First-principles data

hexagonal La2O3 [P-3m1], Hf on La's site next to Hf on La's site, charge 0, on the O site with 4 La at 2.37 to 2.45 Å
functional: r2SCAN
q_Bader(O) averaged over 2 atoms 3.8 Å from the defect center: -1.42 e
Bader partial charge q on one oxygen atom lying 4.0 Å from the defect center: -1.42 e
Bader partial charge q on one lanthanum atom lying 4.0 Å from the defect center: 2.10 e
Bader partial charge q on one oxygen atom lying 4.3 Å from the defect center: -1.42 e
Bader partial charge q on one lanthanum atom lying 5.7 Å from the defect center: 2.08 e
Bader partial charge q on one lanthanum atom lying 5.8 Å from the defect center: 2.08 e

cubic Sc2O3 [Ia-3], vacancy of Sc, on the Sc site with 6 O neighbours at a mean 2.12 Å, net spin 0 μB at charge -1 and 1 μB at charge -2, in a metastable form at charge -2
functional: r2SCAN + one-dimensional multiphonon theory with HSE06 coupling
remark: one charge is never the lowest (negative U); the carrier changes its orbital on the way; one vibration describes it poorly; from an extrapolated curve; other routes probably dominate; near or past the s-wave limit, so it only shows fast capture; such values missed their lab check badly, and real capture can be far faster
hole capture cross-section σp at 300 K via direct multiphonon emission, defect charge q = -2 before capture: 5.4e-13 cm²

cubic Y2O3 [Ia-3, no. 206], Ge-on-Y substitution complexed with a Zr-on-Y substitution (GeY–ZrY), charge +1, spin 1/2, on the Y site with 6 O at a mean 2.28 Å and the Y site with 6 O at a mean 2.28 Å, about C1 symmetry, nucleus: Zr with 6 O at 2.00 to 2.21 Å, part of the defect, 3.87 Å from the atom with the most spin
functional: PBEsol on HSE06 geometries
remark: this charge is never the stable one
quadrupole interaction constant eQV_zz/h for zirconium-91: -42.4 MHz
site spin magnetisation (Voronoi-cell integration): 0.007 electrons

shorted metal-ferroelectric-metal structure of Pca2_1 ZrO2(001) with O-terminated IrO2(100) as top and bottom electrodes, 8 cation planes thick, rutile IrO2 strained to fit the film, single domain, polarization counted from cubic fluorite, polarized from bottom to top, with one O moved from the film's outermost layer into the electrode at the top interface, one per 80 Å², neutral cell
functional: RPBE on r2SCAN+rVV10 geometries
remark: the same calculation in r2SCAN+rVV10 missed its lab check; an electrode reconstructed; the film didn't stay uniform, so its phase and any polarization are only the starting ones
O transfer energy from the film into the electrode: 5.59 eV

zinc-blende InP [F-43m], In on P's site, net spin 2 μB at charge 0 and 1 μB at charge -1
functional: HISS
configuration coordinate displacement ΔQ for the 0/-1 transition: 3.07 amu^½ Å
maximum ionic displacement between the 0 and -1 charge states: 0.13 Å

beta-Si3N4, C-on-N substitution (CN), 2c (on the threefold axis) N site, charge +1, C relaxed off the site, no free-carrier scattering, averaged over directions
functional: PBEsol (partly with r2SCAN force constants) + T-matrix and Boltzmann transport
remark: the same calculation in r2SCAN missed its lab check on dopants that give free carriers; the defect's scattering is probably a little low; this method makes the pure crystal's conductivity far too high; a defect's relative effect may be much too large
defect concentration for a 10% reduction in lattice thermal conductivity at 300 K: 1.8e+19 cm^-3
defect concentration for a 50% reduction in lattice thermal conductivity at 300 K: 3.1e+20 cm^-3

reaction Ta(HN(CH3)2)(N(CH3)2)3N* → Ta(N(CH3)2)3N* + HN(CH3)2* on N-terminated ε-TaN(10-11)
functional: rev-vdW-DF2
dTS(Ta-N), breaking bond: 3.20 Å
absolute value of the transition-state imaginary frequency, frozen slab: 72 cm-1
net Bader charge of the adsorbate at the transition state: -0.91 e
ZPE correction to the forward barrier: -0.07 eV

orthorhombic Si2 Ti1 (010) surface [Cmcm, no. 63], C49 structure, axes a < c < b, 20.3 Å slab, relaxed in the 1×1 cell, cut between atomic planes 1.57 Å apart, with Si outermost on both sides, for the outermost Si atom
functional: r2SCAN
z − z_bulk (z along the outward surface normal): -0.15 Å
lateral atomic relaxation from the bulk-truncated position: 0.00 Å
Bader charge: -0.73 e
nearest Si–Ti separation: 2.551 Å

O vacancy decorated with 2 H atoms in the interfacial region of orthorhombic Hf0.5Zr0.5O2(100) on amorphous SiO2, 5.7 Å into the amorphous SiO2 from interface 1
functional: HSE06
remark: one site in one model; includes a wider rearrangement of the stack; not checked against measurements
ΔE_pass vs. H2 molecules (exothermic < 0), EF at midgap of o-Hf0.5Zr0.5O2: -1.97 eV

α-Al2O3 [R-3c, no. 167], C-on-Al substitution complexed with a C-on-O substitution (CAl–CO), charge 0, C1 symmetry
functional: PBEsol at r2SCAN's lattice
length of the defect's C-C bond: 1.352 Å

α-cristobalite SiO2(101) with 4.9 single silanols per nm², reaction Mg-O-H* + Zr(NMe2)4 → Mg-O-Zr(NMe2)3* + HNMe2 (next cycle's ligand exchange; following O-H* + MgCp2 → O-Mg(C5H5)* + CpH and then O-Mg(C5H5)* + H2O → O-Mg(OH)* + CpH; the grafted Mg is bonded to two O and one OH of the surface), 1.63 nm² cell
functional: transition-state theory on RPBE//r2SCAN+rVV10
remark: r2SCAN+rVV10 missed its lab check on barriers; a barrierless path may exist; a lower path may exist; the starting surface has a lower form
log10 of the rate constant (s⁻¹) for reaction from the adsorbed state at 100 °C: 6.5
log10 of the rate constant (s⁻¹) for reaction from the adsorbed state at 200 °C: 7.8
log10 of the rate constant (s⁻¹) for reaction from the adsorbed state at 300 °C: 8.6
log10 of the rate constant (s⁻¹) for reaction from the adsorbed state at 400 °C: 9.2

alpha-GaN, Fe-on-Ga substitution complexed with a P-on-N substitution (FeGa–PN), charge +1, spin 2, about C3v symmetry, nucleus: Ga with 4 N at 1.96 Å, 5.58 Å from the atom with the most spin
functional: DD-PBE0 on HSE06 geometries
remark: may be spin-contaminated; the isotropic part lacks core polarization
isotropic hyperfine parameter a(⁶⁹Ga): -1.67 MHz
⁶⁹Ga anisotropic hyperfine parameter b (A∥ = a + 2b): 0.08 MHz